DFT results

When gaseous TMCTS (name: 2,4,6,8-tetramethylcyclotetrasiloxane) is calculated with binary-encounter-Bethe (BEB) theory on Hartree-Fock orbitals with an ωB97M-V threshold, the peak value of the total electron ionisation cross-section Q_ion is 27.4 Å².

We ran r2SCAN+rVV10 on As-doped 2H-MoSe₂ (P63/mmc) with 2.08% of Se sites substituted (6.7×10²⁰ cm⁻³) (bulk layered crystal, periodic array of neutral dopants, at the undoped r2SCAN+rVV10 lattice, site symmetry 3m) (remark: not checked against measurements) and found that its mean nearest-neighbour distance of arsenic is 2.534 Å, its distance of As from the ideal lattice position is 0.02 Å and its mean NN distance dNN of the replaced atom (undoped host) is 2.530 Å.

When the gas-phase ion-pair formation e⁻ + BCl2(NEtMe) → BCl2⁻ + NEtMe⁺ (rearranged) + e⁻ is calculated with PBE0-D3(BJ)//ωB97X-D3(BJ) (remark: not checked against measurements), the 0 K thermochemical threshold energy is 9.27 eV.

We ran r2SCAN+rVV10 on one K atom on a free-standing octahedral (1T) ZrS₂ monolayer missing one S atom from the upper face and a nearest S atom from the lower face (remark: not checked against measurements; the empty opening is metastable) and found that its through-plane migration barrier across the sheet from the landing site is 2.11 eV and its permeation barrier across the sheet, referenced to the lowest-energy site is 2.47 eV.

We ran HSE06-D3(BJ)//r2SCAN+rVV10 on the etch step (*O)3Ti(OH) + HF(g) + H2O(g) → (*O)3TiF + H2O(g) + H2O(g) (HF replacing OH, with H2O as the proton's relay; Ti in place of the reacting Si atom) on α-cristobalite SiO2(101) with 4.9 single silanols per nm² (1.63 nm² cell) (remark: r2SCAN+rVV10 missed its lab check on barriers; a barrierless path may exist; a higher saddle may lie on the way; the saddle covers only a later part of the step) and found that its activation energy Ea referenced to the path's starting point is 0.07 eV, its E(TS) − E(separated reactants) is -1.51 eV and its maximum energy increase from any state to any later state along the reaction path, counting desorption is 1.31 eV.

We ran B2GP-PLYP-D3(BJ)//ωB97X-D3(BJ) on the gas-phase ion-pair formation e⁻ + GaMe2(NEt2) → GaMe(NEt2)⁺ + CH3⁻ + e⁻ (remark: not checked against measurements) and found that its 0 K thermochemical threshold energy is 8.91 eV.

We ran RPBE//rev-vdW-DF2 on the reaction CH2N* → CH2* + N* on Ni-terminated δ-Ni2Si(100) (axes b < a < c) and found that its Ea from the adsorbed reactant is 1.54 eV.

When the reaction Mo(NtBu)2(NMe2)2 → C12H29MoN4* + H* (by C-H scission; Mo(NtBu)2(NMe2)2 = bis(tert-butylimido)bis(dimethylamido)molybdenum) on Ru(0001) (clean surface) (surface cell area 1.57 nm²) is calculated with rev-vdW-DF2//r2SCAN+rVV10 (remark: not checked against measurements), the reaction energy to the adsorbed products relative to the separated reactants (annealed surface) is -3.92 eV.

When Au(SO₄)(H₂O)⁻ (aq) (linear, singlet, ligand bound by 1 sulfuryl O; ligand, in any protonation state: sulfate) is calculated with B3LYP-D4/C-PCM with no outer waters, the bond length from Au to the ligand's sulfuryl O is 2.022 Å and the Au–Ow bond distance is 2.086 Å.

We ran optB88-vdW//rev-vdW-DF2 on the elementary step OCHNCH(O)CO* + * → OCHNCHCO* + O* on Cu(111) (remark: not checked against measurements) and found that its ΔEr (each adsorbed species calculated separately) is 0.36 eV.

When a free-standing (101) film of 4 cation layers cut from tetragonal (P42/nmc) HfO2 (indexed on a 3.6 × 3.6 × 5.2 Å cell, bare) is calculated with one-shot HSE06 on r2SCAN+rVV10 orbitals and geometries (remark: not checked against measurements; the k-mesh can miss a band edge), the EA (bulk band edge, mean of both faces) is 2.05 eV.

We ran r2SCAN on Al on Zr's site next to Si on Hf's site in HfZrO4 (Pc) (polar orthorhombic phase, Hf and Zr in alternate (001) planes, charge -1) and found that its Bader partial charge q on one hafnium atom lying 3.0 Å from the defect center is 2.65 e, its Bader partial charge q on one oxygen atom lying 3.2 Å from the defect center is -1.25 e, its Bader partial charge q on one oxygen atom lying 3.3 Å from the defect center is -1.32 e, its Bader partial charge q on one oxygen atom lying 3.4 Å from the defect center is -1.39 e, its Bader partial charge q on one oxygen atom lying 3.6 Å from the defect center is -1.46 e and its Bader partial charge q on one oxygen atom lying 3.7 Å from the defect center is -1.41 e.

We ran RPBE + transition-state theory with r2SCAN vibrations on a missing zirconium atom in ZrAl (Cmcm) (remark: the same calculation in r2SCAN missed its lab check on diffusion in compounds; its lowest form is Al vacancy plus Al on Zr's site) and found that its log₁₀ of the defect's own diffusivity parallel to c (cm²/s, not multiplied by defect concentration) at 300 °C is -15.8.

When an H atom (neighbours Ga at 1.52 Å (which has 3 O); nearest O at 2.46 and 2.69 Å) at an O vacancy holding two H (charge 0; as two H on metals; the missing O was bonded to 2 In and 1 Ga; nearest metals Ga at 1.8 Å, In at 2.3 Å, Zn at 2.8 Å, In at 2.9 Å and Zn at 3.5 Å) in a-InGaZnO₄ obtained at a quenching rate of 270 K ps⁻¹ is calculated with r2SCAN (remark: such values missed their lab check, which had only other elements; a learned potential made the glass; includes a lasting rearrangement of the glass), the ²H C_Q is 0.086 MHz and the EFG asymmetry parameter η is 0.06.

When CO adsorbate on Al₃Ta(110), Al-terminated is calculated with rev-vdW-DF2 (remark: this method missed its lab check on binding energies), the Gibbs adsorption energy within the harmonic approximation at 200 °C and 10 Pa is 0.20 eV, the Gibbs adsorption energy within the harmonic approximation at 300 °C and 10 Pa is 0.43 eV and the Gibbs adsorption energy within the harmonic approximation at 400 °C and 10 Pa is 0.66 eV.

We ran r2SCAN ΔSCF on r2SCAN+rVV10 geometries on a Cl atom (bonded to B) of intact adsorbed BCl3 on bare NiAl (110) substrate (adsorbed at a surface density of 1.08 × 10¹⁴ per cm²) (remark: its lab check passed, but had no case like this) and found that its Cl 2p3/2 core-electron binding energy (CEBE) from EF on a scale anchored to one measured line is 198.79 eV.